Simulation summary

compound	symmetry	functional	theoretical band-gap energy (incl. SOC) [eV]
Mg₂RhPt₃Si₄	P4̄m2, tetragonal	r2SCAN	0.00
Sr₂Au₄SnSi₃	P4̄m2, tetragonal	r2SCAN	0.00
YScSb₂	Pmmn, orthorhombic	r2SCAN+rVV10	0.00
TlCu₂PdBr₈	P2/m, monoclinic	r2SCAN+rVV10	0.00
Ba3Ca2Au4	C2/m	r2SCAN	0.00
ScRh₆Ir	Fm3̄m, cubic	r2SCAN	0.00
In₅Te	Cmmm, orthorhombic	r2SCAN	0.00
Ni₇Pt	Fm3̄m, cubic	r2SCAN	0.00
NiInTe₂	I4̄2d, tetragonal	r2SCAN+rVV10	0.00
CsTlInH	Imm2, orthorhombic	HSE06	0.00
Na₂TlMnI₆	R3, rhombohedral	r2SCAN+U+rVV10	0.00
Fr₂BaZn₃F₁₂	R3̄m, rhombohedral	r2SCAN	0.00
SrEuCd₂Sn₂	P3m1, trigonal	r2SCAN	0.00
ordered Hf₀.₅Zr₀.₅Co	Cmcm, orthorhombic	r2SCAN	0.00
SnSe₃	P2₁/m, monoclinic	HSE06	0.00
Ti₂Ta₄V	P1̄, triclinic	r2SCAN	0.00
Co₆RhPt	P4/mmm, tetragonal	r2SCAN	0.00
Mg₄TaNb₃N₈	R3̄m, rhombohedral	HSE06	0.00
SrCa₂PuSe₄	P2/m, monoclinic	r2SCAN+rVV10	0.00
ScHfIrPd	F4̄3m, cubic	r2SCAN	0.00
ordered HfSb₀.₅As₀.₅	R3m, rhombohedral	r2SCAN	0.00
TaRh₅Ga₄	P4/mmm, tetragonal	r2SCAN	0.00
MnPt₅Zn₄	P4/mmm, tetragonal	r2SCAN	0.00
Sr₄Ag₃Au	Pmm2, orthorhombic	r2SCAN	0.00